Computed values

A two-dimensional crystal of Pb3Ge5S3Se5 (at the lattice parameters of Sn3Ge5S3Se5) was studied in GGA-PBE (remark: doubtful), where its ionization energy equals 4.90 eV.
A two-dimensional crystal of BN (under an in-plane biaxial strain of +1%) was studied in GGA-PBE, where its ionization energy equals 5.86 eV.